Nb₂CuAl [Pmmm] / DFT (PBEsol) / mean atomic volume 15.5 A^3/atom
In2GaAlO6 [Cm], +1.6% uniaxial strain along [010] / DFT (PBE) (remark: doubtful) / hole effective mass mh* harmonically averaged over directions 4.517 m0
TiO₂ [P3₂21], biaxial ε∥ = +0.8%, (0001) plane / DFT (PBE) / me* 1.19 m0; vs experiment: unstrained TiO2 (anatase, I41/amd): electron mass = 1 m_e (smallest effective mass, slightly oxygen-deficient)
Na₆LiAgS₄ [C2/m] / PET-OMat-S (machine-learned potential) / VRH shear modulus G 14.28 GPa / Young's modulus (Voigt–Reuss–Hill average) 36.52 GPa